the surface reaction CCHCHCHCC(ads) + O(ads) → CCHCCHCC(ads) + OH(ads) on Ru(101̄5) was studied in r2SCAN+rVV10//rev-vdW-DF2 (remark: not checked against measurements), where its ΔrE for separately adsorbed species equals 0.85 eV.